DFT results

Compound & Space group & Method & Result \\
\hline
antiperovskite InLa$_3$N & Pm-3m, #221 & r²SCAN+rVV10 & colour CIELAB (L*) 77; colour CIELAB (a*) 6; colour CIELAB (b*) 1; colour CIELAB (C*) 6 \\
ZrBr2Cl2 & P2/c & r²SCAN+rVV10 & electrons per atom (filled shells, Zr 4d) 2.5; electrons per atom (filled shells, Br 4p) 5.3; band centre from the valence band top (filled shells, Br 4p) -1.05 eV; electrons per atom (filled shells, Cl 3p) 5.4; band centre from the valence band top (filled shells, Cl 3p) -2.52 eV \\
LiBC$_2$O$_4$F$_2$·2H$_2$O & P2$_1$/c, #14 & r²SCAN+rVV10 & quadrupole coupling size (B) 0.464 MHz; highest NQR line (B) 0.232 MHz \\
hexagonal K$_2$GeF$_6$ & P6$_3$mc, #186 & r²SCAN & nearest neighbours (Ge–F) 1.80 Å; nearest neighbours (K–F) 2.80 Å \\